Calculated properties

Within r²SCAN, AlNiMn6 (Pm-3) is found to have a volume of 14 Å³ per atom.

BiK3As6Se12 (P-3) (under uniaxial strain of +2% in the [1-100] direction) was studied in r²SCAN, where its volume equals 30 Å³ per atom.

Within HSE, Al2Te3 (I41md) is found to have a volume of 36 Å³ per atom.

Ga4Fe2Sc (I4/mmm) (external pressure of 6 GPa) was studied in GGA-PBEsol, where its volume equals 14 Å³ per atom.

Within r²SCAN, Cd3Mg2S3Te2 (R3m) is found to have a volume of 28 Å³ per atom.

RhMoSr2O6 (R-3) was studied in r²SCAN, where its volume equals 12 Å³ per atom.

YNi5Al2 (I4/mmm) was studied in PET-OMat-S (machine-learned potential), where its volume equals 13 Å³ per atom.

Ag2SrGeS3Se (P2_1) was studied in PET-OMat-S (machine-learned potential), where its volume equals 24 Å³ per atom.

Within r²SCAN+D3(BJ), C6H4ClP3 (P-1) is found to have a volume of 14 Å³ per atom.

Within HSE, orthorhombic VCaO3 is found to have a volume of 10 Å³ per atom.

Within rev-vdW-DF2, Hf5S6Te4 (P3m1) ((0001) in-plane biaxial strain of +1.5%) is found to have a volume of 26 Å³ per atom.

Within HSE03, VNa3Te4 (I-43m) is found to have a volume of 31 Å³ per atom.